DFT results

According to DFT-PBEsol, YSc2In3N6 [P3m1] has an effective mass of electrons of 0.50 m₀. At the DFT-PBE level, ordered BiIn<sub>0.5</sub>Ga<sub>0.5</sub>O<sub>3</sub> [#187] shows an effective mass of electrons of 0.39 m₀. According to DFT-PBEsol, BaLa<sub>2</sub>ZrO<sub>6</sub> [#14] (ε_[010] = -2%, uniaxial) has an effective mass of electrons of 0.65 m₀. According to PBE+rVV10L, PbSiN<sub>2</sub> [#156] (remark: doubtful) has an effective mass of electrons of 0.59 m₀. At the DFT-PBEsol level, a two-dimensional structure of Hf<sub>2</sub>TiS<sub>6</sub> (in the Hf<sub>2</sub>ZrS<sub>6</sub> lattice) shows an effective mass of electrons of 0.52 m₀. According to DFT-PBEsol, GeTeO4 [Cmmm] has an effective mass of electrons of 0.85 m₀. According to DFT-PBE, ordered Hf<sub>0.5</sub>Zr<sub>0.5</sub>O<sub>2</sub> [#4] (-1.6% (100) biaxial strain) (remark: doubtful) has an effective mass of electrons of 1.69 m₀. According to rev-vdW-DF2, WMoS4 [Pm] (remark: doubtful) has an effective mass of electrons of 0.64 m₀. According to DFT-PBE, Li<sub>2</sub>NbOF<sub>5</sub> [#144] has an effective mass of electrons of 8.89 m₀. According to DFT-PBEsol, Na2Li2OI2 [I4/mmm] has an effective mass of electrons of 0.30 m₀. According to DFT-r2SCAN, KCu<sub>2</sub>NbSe<sub>4</sub> [#40] (-2.4% (001) biaxial strain) (remark: doubtful) has an effective mass of electrons of 2.00 m₀. According to r²SCAN+D3(BJ), In2SeS [R3m] has an effective mass of electrons of 0.15 m₀.